DFT results

TaW2CN2(010) surface in Amm2, 8.8-Å-thick slab | PBE | near-Fermi-level density of states (DOS, window half-width ≈ 0.2 eV) 0.421 states/eV per atom
ordered In0.75Ga0.25S, isolated sheet | MACE-MPA-0+D3(BJ) (machine-learned potential) (remark: doubtful: the cell and its end members may not have kept one structure) | enthalpy of mixing from the two-dimensional end members InS and GaS of the same structure type 16.51 meV per atom